First-principles data

Calculations on an O atom (bonded to 2 In and 2 Zn; 3.86 Å from the defect) at an O vacancy (charge +2; the missing O was bonded to 1 In and 3 Zn; nearest metals Zn at 2.5 Å, In at 2.8 Å, Zn at 2.9 Å, Zn at 3.0 Å and Zn at 3.1 Å) in indium zinc oxide (amorphous, 1 In per 2 Zn) with HSE06 on r2SCAN geometries (remark: such values missed their lab check; a learned potential made the glass) yield a C_Q (e²qQ/h) of ¹⁷O of -2.58 MHz.
With r2SCAN with semicore states, we obtain for an O atom (bonded to 1 Ga and 2 Zn at 1.81 to 1.93 Å) in gallium zinc oxide (amorphous, 1 Ga per 2 Zn) (pristine, quenched model 5) (remark: such values missed their lab check; a learned potential made the glass) a C_Q (e²qQ/h) of ¹⁷O of 4.12 MHz.
Calculations on an O atom (bonded to 3 In and 1 Ga; 3.93 Å from the defect) at an O vacancy with one H 4.0 Å away (charge -1; as H on metal; the missing O was bonded to 2 In and 2 Zn; the metals nearest to the vacant site are Ga at 1.6 Å, In at 1.6 Å, Zn at 2.1 Å, Ga at 3.2 Å and Zn at 3.4 Å) in a-InGaZnO (In:Ga:Zn = 3:1:1) with LAK on r2SCAN geometries (remark: such values missed their lab check; a learned potential made the glass; it may ionize in a larger cell; metals trap two of the electrons, and in HSE06 such forms are almost never as stable as charge +1) yield a C_Q (e²qQ/h) of ¹⁷O of 1.49 MHz.
Calculations on an O atom (bonded to 2 In and 1 Ga; 3.00 Å from the defect) at an O vacancy (charge +2; the missing O was bonded to 2 In and 1 Ga; nearest metals Ga at 2.4 Å, In at 2.4 Å, In at 2.4 Å, Zn at 3.0 Å and In at 3.6 Å) in amorphous In-Ga-Zn oxide (In:Ga:Zn = 1:2:1) with LAK on r2SCAN geometries (remark: such values missed their lab check; a learned potential made the glass) yield a C_Q (e²qQ/h) of ¹⁷O of 5.93 MHz.
Calculations on an O atom (bonded to 3 Ga; to 2 Ga without the defect; 4.00 Å from the defect) at an O vacancy (charge +2; the missing O was bonded to 3 Ga; nearest metals Ga at 1.4 Å, Ga at 2.2 Å, Ga at 2.4 Å, Ga at 3.4 Å and Ga at 3.5 Å) in amorphous In-Ga oxide (In:Ga = 1:5) with LAK on r2SCAN geometries (remark: such values missed their lab check; a learned potential made the glass; the structure isn't a minimum in HSE06; includes a lasting rearrangement of the glass) yield a C_Q (e²qQ/h) of ¹⁷O of 5.46 MHz.
Calculations on an O atom (bonded to 2 Ga and 1 Zn; 1.76 Å from the defect) at interstitial H (charge +1; as a hydroxyl; nearest metals Ga at 2.4 Å, In at 2.5 Å, In at 2.5 Å, Zn at 2.7 Å and Ga at 2.9 Å) in a-InGaZnO (In:Ga:Zn = 1:3:2) with HSE06 on r2SCAN geometries (remark: such values missed their lab check; a learned potential made the glass) yield a C_Q (e²qQ/h) of ¹⁷O of 4.65 MHz.
With LAK on r2SCAN geometries, we obtain for an O atom (bonded to 3 In and 1 Zn; 3.40 Å from the defect) at interstitial H (charge +1; as a hydroxyl; nearest metals Ga at 2.4 Å, Ga at 2.5 Å, Ga at 2.6 Å, In at 2.8 Å and Zn at 2.8 Å) in a-InGaZnO (In:Ga:Zn = 2:3:1) (remark: such values missed their lab check; a learned potential made the glass; the sign means little, as η is near 1) a C_Q (e²qQ/h) of ¹⁷O of -1.77 MHz.
With r2SCAN meta-GGA, we obtain for an O atom (bonded to 3 In; 2.44 Å from the defect) at an O vacancy (charge +2; the missing O was bonded to 2 In and 1 Ga; nearest metals Ga at 1.9 Å, In at 2.5 Å, In at 2.8 Å, In at 3.2 Å and In at 3.6 Å) in indium gallium oxide (amorphous, 2 In per 1 Ga) (remark: such values missed their lab check; a learned potential made the glass; includes a lasting rearrangement of the glass) a C_Q (e²qQ/h) of ¹⁷O of 3.12 MHz and an electric field gradient asymmetry parameter of 0.70.
With HSE06 on r2SCAN geometries, we obtain for an O atom (bonded to 3 In and 1 Zn; 3.23 Å from the defect) at an O vacancy (charge +2; the missing O was bonded to 2 In and 1 Zn; nearest metals In at 2.4 Å, Zn at 2.6 Å, In at 2.8 Å, In at 3.0 Å and In at 3.1 Å) in indium zinc oxide (amorphous, 2 In per 1 Zn) (remark: such values missed their lab check; a learned potential made the glass) a C_Q (e²qQ/h) of ¹⁷O of 2.05 MHz.
With LAK on r2SCAN geometries, we obtain for an O atom (bonded to 3 Ga; 2.55 Å from the defect) at an O vacancy holding one H (charge -1; as H on metal; the missing O was bonded to 3 Ga; nearest metals Ga at 1.5 Å, Ga at 1.8 Å, Ga at 2.2 Å, Ga at 3.3 Å and Ga at 3.4 Å) in amorphous-phase Ga₂O₃ (remark: such values missed their lab check; a learned potential made the glass; metals trap two of the electrons) a C_Q (e²qQ/h) of ¹⁷O of 4.13 MHz.
With LAK on r2SCAN geometries, we obtain for an O atom (bonded to 1 In, 1 Ga and 1 Zn; 3.75 Å from the defect) at an O vacancy (charge 0; the missing O was bonded to 1 In, 1 Ga and 2 Zn; nearest metals Zn at 1.7 Å, In at 1.7 Å, Zn at 1.8 Å, Ga at 2.4 Å and Ga at 3.6 Å) in a-InGaZnO (In:Ga:Zn = 1:4:1) (remark: such values missed their lab check; a learned potential made the glass) a C_Q (e²qQ/h) of ¹⁷O of 5.14 MHz.
With LAK on r2SCAN geometries, we obtain for an O atom (bonded to 1 In and 3 Zn at 1.93 to 2.23 Å) in a-InGaZnO (In:Ga:Zn = 2:1:3) (pristine, quenched model 6) (remark: such values missed their lab check; a learned potential made the glass) a C_Q (e²qQ/h) of ¹⁷O of -2.64 MHz.
Calculations on an O atom (bonded to 2 Ga and 1 Zn; 2.92 Å from the defect) at an O vacancy (charge 0; the missing O was bonded to 2 Ga and 2 Zn; nearest metals Ga at 1.2 Å, Ga at 1.6 Å, Zn at 2.4 Å, Zn at 2.4 Å and Zn at 3.4 Å) in amorphous Ga-Zn oxide (Ga:Zn = 1:1) with LAK on r2SCAN geometries (remark: such values missed their lab check; a learned potential made the glass) yield a C_Q (e²qQ/h) of ¹⁷O of 4.90 MHz.
With HSE06 on r2SCAN geometries, we obtain for an O atom (bonded to 3 In; 2.72 Å from the defect) at interstitial H (charge -1; as a hydroxyl; nearest metals Zn at 2.4 Å, In at 2.7 Å, In at 2.8 Å, In at 2.8 Å and Ga at 3.4 Å) in a-InGaZnO (In:Ga:Zn = 4:2:3) (remark: such values missed their lab check; a learned potential made the glass; it may ionize in a larger cell; metals trap two of the electrons, and in HSE06 such forms are almost never as stable as charge +1; includes a lasting rearrangement of the glass) a C_Q (e²qQ/h) of ¹⁷O of 6.40 MHz.
With LAK on r2SCAN geometries, we obtain for an O atom (bonded to 1 In and 3 Zn at 1.95 to 2.09 Å) in amorphous In-Ga-Zn oxide (In:Ga:Zn = 1:3:6) (defect-free, quenched sample 6) (remark: such values missed their lab check; a learned potential made the glass) a C_Q (e²qQ/h) of ¹⁷O of -2.70 MHz.
With r2SCAN meta-GGA, we obtain for an O atom (bonded to 4 In; 3.38 Å from the defect) at an O vacancy with one H 2.4 Å away (charge -1; as H on metal; the missing O was bonded to 1 In, 1 Ga and 2 Zn; the metals nearest to the vacant site are In at 1.7 Å, In at 1.9 Å, Ga at 2.5 Å, In at 2.5 Å and In at 3.4 Å) in a-InGaZnO (In:Ga:Zn = 3:2:1) (remark: such values missed their lab check; a learned potential made the glass; it may ionize in a larger cell; metals trap two of the electrons, and in HSE06 such forms are almost never as stable as charge +1) a C_Q (e²qQ/h) of ¹⁷O of -1.33 MHz and an electric field gradient asymmetry parameter of 0.46.
Calculations on an O atom (bonded to 4 Zn at 1.95 to 2.07 Å) in gallium zinc oxide (amorphous, 1 Ga per 5 Zn) (pristine, quenched model 6) with r2SCAN with semicore states (remark: such values missed their lab check; a learned potential made the glass) yield a C_Q (e²qQ/h) of ¹⁷O of -1.67 MHz.
With HSE06 on r2SCAN geometries, we obtain for an O atom (bonded to 2 In and 2 Zn; 3.50 Å from the defect) at an O vacancy holding two H (charge 0; as two H on metals; the missing O was bonded to 4 Zn; nearest metals Zn at 1.7 Å, Zn at 2.0 Å, Zn at 2.5 Å, Zn at 3.1 Å and Zn at 3.4 Å) in indium zinc oxide (amorphous, 1 In per 3 Zn) (remark: such values missed their lab check; a learned potential made the glass; includes a lasting rearrangement of the glass; the sign means little, as η is near 1) a C_Q (e²qQ/h) of ¹⁷O of 1.16 MHz.
With HSE06 on r2SCAN geometries, we obtain for an O atom (bonded to 3 In and 1 Ga; 2.70 Å from the defect) at interstitial H (charge -1; as H on metal; nearest metals Ga at 1.7 Å, In at 1.9 Å, In at 2.4 Å, Ga at 2.9 Å and Ga at 3.4 Å) in indium gallium oxide (amorphous, 1 In per 2 Ga) (remark: such values missed their lab check; a learned potential made the glass; usually not the lowest form at this charge) a C_Q (e²qQ/h) of ¹⁷O of -2.14 MHz.
With LAK on r2SCAN geometries, we obtain for an O atom (bonded to 2 Ga and 1 Zn at 1.85 to 2.00 Å) in a-InGaZnO (In:Ga:Zn = 1:1:2) (pristine, quenched model 8) (remark: such values missed their lab check; a learned potential made the glass) a C_Q (e²qQ/h) of ¹⁷O of 4.34 MHz.
With HSE06 on r2SCAN geometries, we obtain for an O atom (of a hydroxyl; neighbours Zn at 2.03 Å (which has 4 O), Ga at 2.09 Å (5 O), Zn at 2.09 Å (4 O); H at 0.973 Å; 0.97 Å from the defect) at interstitial H (charge +1; as a hydroxyl; nearest metals Ga at 2.3 Å, Zn at 2.5 Å, Zn at 2.5 Å, Ga at 2.9 Å and Ga at 3.1 Å) in gallium zinc oxide (amorphous, 2 Ga per 1 Zn) (remark: such values missed their lab check; a learned potential made the glass) a C_Q (e²qQ/h) of ¹⁷O of -5.15 MHz and an electric field gradient asymmetry parameter of 0.50.
With LAK on r2SCAN geometries, we obtain for an O atom (bonded to 3 Ga; 3.36 Å from the defect) at interstitial H (charge -1; as a hydroxyl; nearest metals Ga at 2.4 Å, Ga at 2.5 Å, Ga at 2.8 Å, Ga at 3.0 Å and Ga at 3.2 Å) in gallium zinc oxide (amorphous, 5 Ga per 1 Zn) (remark: such values missed their lab check; a learned potential made the glass; metals trap two of the electrons; includes a lasting rearrangement of the glass) a C_Q (e²qQ/h) of ¹⁷O of 5.23 MHz.
With LAK on r2SCAN geometries, we obtain for an O atom (bonded to 2 In and 1 Zn; 3.99 Å from the defect) at an O vacancy (charge 0; the missing O was bonded to 3 In; nearest metals In at 1.6 Å, In at 1.7 Å, In at 2.0 Å and In at 3.8 Å) in indium zinc oxide (amorphous, 5 In per 1 Zn) (remark: such values missed their lab check; a learned potential made the glass) a C_Q (e²qQ/h) of ¹⁷O of 4.37 MHz.
Calculations on an O atom (bonded to 3 In and 1 Ga; 3.69 Å from the defect) at interstitial H (charge -1; as a hydroxyl; nearest metals Ga at 2.3 Å, Ga at 2.6 Å, In at 2.6 Å, Ga at 2.6 Å and In at 2.7 Å) in indium gallium oxide (amorphous, 1 In per 1 Ga) with LAK on r2SCAN geometries (remark: such values missed their lab check; a learned potential made the glass; metals trap two of the electrons, and in HSE06 such forms are almost never as stable as charge +1; includes a lasting rearrangement of the glass) yield a C_Q (e²qQ/h) of ¹⁷O of 1.92 MHz.